Simulation summary

Within r²SCAN, an In atom (bonded to 5 O; 3.81 Å from the defect) at an O vacancy holding one H (charge +1; as H on metal; the missing O was bonded to 2 In, 1 Ga and 1 Zn; nearest metals Ga at 1.8 Å, In at 2.2 Å, In at 2.3 Å, Zn at 2.4 Å and In at 3.6 Å) in amorphous InGaZnO4 generated with a cooling rate of 270 K/ps (remark: such values missed their lab check, which had only other elements; a learned potential made the glass; the sign means little, as η is near 1) is found to have a quadrupole coupling C_Q of ¹¹⁵In of 241 MHz and a field-gradient asymmetry η of 0.90.